compound	symmetry	case	theory	result
NbW4Mo2	#8	ε_biax = +1.5% in the (001) plane	SevenNet-0 (machine-learned potential)	energy relative to the unstrained cell 3.856 meV/atom; mean in-plane stress, positive in tension 2.473 GPa
wurtzite MgTe	P63mc	+3.6% shear strain between [1-100] and [11-20]	PET-OMat-S (machine-learned potential)	energy relative to the unstrained cell 1.544 meV/atom; shear stress 0.415 GPa